LDA predicts that La$_{7}$Hf (#225) has a magnetic moment per atom of 0.00 μB per atom.

r2SCAN+D4 gives NiTeSe (Pmn21) a magnetic moment per atom of 0.00 μB per atom.

r²SCAN gives Fe$_{19}$As$_{10}$ (#75) a magnetic moment per atom of 1.81 μB per atom.

r²SCAN predicts that Nb2Mo4PdHg5C4 (R-3m) has a magnetic moment per atom of 0.00 μB per atom.

r2SCAN+rVV10 predicts that KNb$_{2}$Cl$_{9}$ (#194) has a magnetic moment per atom of 0.00 μB per atom.

r²SCAN gives ScMgCu$_{4}$ (#216) a magnetic moment per atom of 0.00 μB per atom.

r²SCAN gives MgCr2N3 (P-3m1) a magnetic moment per atom of 0.00 μB per atom.

r2SCAN+rVV10 predicts that CsZn4As3 (P4/mmm) has a magnetic moment per atom of 0.00 μB per atom.

r2SCAN+rVV10 gives KBa$_{12}$Ir$_{4}$ (#204) a magnetic moment per atom of 0.12 μB per atom.

r2SCAN+rVV10 predicts that KLiSi$_{10}$O$_{21}$ (#13) has a magnetic moment per atom of 0.00 μB per atom.

r²SCAN gives LiSr3Ca2YMg11N12 (Cm) a magnetic moment per atom of 0.00 μB per atom.

r²SCAN gives cesium hexafluoroniobate (#148) a magnetic moment per atom of 0.00 μB per atom.

HSE06+D3 predicts that TlIn$_{3}$P$_{4}$S$_{16}$ (#81) has a magnetic moment per atom of 0.00 μB per atom.

r²SCAN predicts that CaMgGe$_{3}$ (#223) has a magnetic moment per atom of 0.00 μB per atom.

r2SCANh predicts that Rb$_{3}$La$_{2}$AuS$_{4}$ (#166) has a magnetic moment per atom of 0.00 μB per atom.

r2SCAN+rVV10 predicts that NaAgMgSiO4 (Pc) has a magnetic moment per atom of 0.00 μB per atom.

r²SCAN predicts that Ru$_{3}$IrSi$_{4}$ (#146) (remark: the magnetic order is undecided) has a magnetic moment per atom of 0.11 μB per atom.

HSE06 gives RbTaO3 (Pm-3m) a magnetic moment per atom of 0.00 μB per atom.

PBEsol predicts that V$_{2}$GaB$_{2}$ (#65) has a magnetic moment per atom of 0.00 μB per atom.

r2SCANh gives Ru$_{2}$Ta$_{3}$O$_{10}$ (#136) (remark: the magnetic order is undecided) a magnetic moment per atom of 0.07 μB per atom.

r²SCAN predicts that YbNiH$_{3}$ (#221) has a magnetic moment per atom of 0.00 μB per atom.

r²SCAN gives ZnIn5Al3SnN10 (P1) a magnetic moment per atom of 0.00 μB per atom.

r²SCAN gives Sc$_{3}$Hf$_{2}$Ni$_{2}$Cu$_{3}$Sn$_{5}$ (#5) a magnetic moment per atom of 0.00 μB per atom.

HSE06 predicts that CsOH (Pnna) has a magnetic moment per atom of 0.00 μB per atom.

r²SCAN predicts that NaLiCaBr$_{4}$ (#62) has a magnetic moment per atom of 0.00 μB per atom.

r2SCAN+rVV10 predicts that Ca$_{2}$BiI (#187) has a magnetic moment per atom of 0.00 μB per atom.

HSEsol predicts that GdAg$_{4}$Cu$_{4}$In$_{3}$Ga$_{4}$Se$_{16}$ (#81) has a magnetic moment per atom of 0.22 μB per atom.

r²SCAN predicts that Nb$_{3}$Sb$_{2}$ (#139) has a magnetic moment per atom of 0.00 μB per atom.

r²SCAN predicts that Cu$_{2}$W$_{4}$O$_{13}$ (#9) has a magnetic moment per atom of 0.00 μB per atom.

r²SCAN predicts that GdAgCd$_{10}$O$_{8}$S$_{4}$ (#1) (remark: the magnetic order is undecided) has a magnetic moment per atom of 0.29 μB per atom.

r²SCAN gives Pt$_{2}$In$_{3}$ (#156) a magnetic moment per atom of 0.00 μB per atom.

r²SCAN gives RbBaScMoO$_{6}$ (#216) a magnetic moment per atom of 0.00 μB per atom.